First-principles data

[RPBE] Ge3C [P3m1], +2.4% biaxial strain in the (10-10) plane: calculated band gap = 0.00 eV
[PET-OMat-S (machine-learned potential)] MgCdTe2 [R3m], +0.75% biaxial strain in the (0001) plane: volume = 35.7 Å³/atom